SevenNet-0 (machine-learned potential) gives fluorine substituting for oxygen in lanthanum aluminum oxide (La$_9$Al$_3$O$_2$) (space group P$\bar{3}$m1) (substituted fraction x = 1/4) a substitution energy of 0.92 eV.
DFT-r2SCAN predicts that rhodium substituting for cobalt (site 2 of 3) in yttrium iron cobalt silicide (Y$_2$FeCo$_3$Si$_4$) (space group P$\bar{4}$m2) (substituted fraction x = 1/12) has a substitution energy of -0.98 eV.
DFT-PBEsol predicts that Tl substituting for Al in Y4RhAl (space group F-43m) (1 in 4) has a substitution energy of -0.08 eV.
DFT-r2SCAN predicts that aluminum substituting for platinum (next to 6 Fe, 6 Mn, 1 Pd and 1 Pt) in Mn-Fe-Pt-Pd compound Mn$_3$Fe$_6$Pt$_2$Pd (space group Pmm2) (substituted fraction x = 1/4) has a substitution energy of 0.72 eV.
DFT-r2SCAN predicts that iron substituting for molybdenum (site 1 of 2) in WMoSeTe$_3$ (space group P3m1) (substituted fraction x = 1/6) (remark: doubtful: it includes the strain energy of another functional's geometry) has a substitution energy of 2.03 eV.
SevenNet-l3i5 (machine-learned potential) predicts that Ir substituting for Ge (site 2 of 2) in 4H-Ge (space group P63/mmc) (1 in 32) has a substitution energy of 1.40 eV.
PET-OMAD-S (machine-learned potential) gives Ag substituting for Pt in CoPtNiAl3 (space group P4/mmm) (1 in 8) a substitution energy of 1.66 eV.
TM predicts that tin substituting for antimony in Nb$_2$CSb (space group R$\bar{3}$m) (substituted fraction x = 1/13) (remark: doubtful: it includes the strain energy of another functional's geometry) has a substitution energy of -0.17 eV.
SevenNet-0 (machine-learned potential) predicts that carbon substituting for oxygen in lanthanum tin oxide (LaSnO) (space group P4/nmm) (substituted fraction x = 1/8) has a substitution energy of 7.23 eV.
DFT-r2SCAN gives gallium substituting for aluminum in Zr-In-Al compound ZrIn$_2$Al (space group I4/mmm) (substituted fraction x = 1/9) a substitution energy of -0.21 eV.
MS-PBEl predicts that Ga substituting for Cd (site 4 of 4) in Cd4HgSeTe4 (space group Cm) (1 in 12) (remark: doubtful: it includes the strain energy of another functional's geometry) has a substitution energy of 0.82 eV.
r2SCAN+rVV10+SOC gives Cl substituting for C in Ta3Al2C (space group P4132) (1 in 4) a substitution energy of 3.09 eV.
DFT-HSE06 gives tungsten substituting for zirconium (12-fold site) in zirconium copper silicide (Zr$_3$Cu$_4$Si$_4$) (space group C2/m) (substituted fraction x = 1/9) a substitution energy of 3.00 eV.
DFT-r2SCAN gives cadmium substituting for palladium (site 1 of 2) in Y-Pd-Au compound YPd$_4$Au$_3$ (space group Pmma) (substituted fraction x = 1/16) a substitution energy of 0.13 eV.
r2SCAN-L predicts that titanium substituting for vanadium in vanadium tungsten tantalum carbide (VWTaC$_3$) (space group P3m1) (substituted fraction x = 1/4) (remark: doubtful: it includes the strain energy of another functional's geometry) has a substitution energy of -1.39 eV.
BEEF-vdW predicts that Bi substituting for Ga in D03 Fe3Ga (space group Fm-3m) (1 in 8) (remark: doubtful: it includes the strain energy of another functional's geometry) has a substitution energy of 2.30 eV.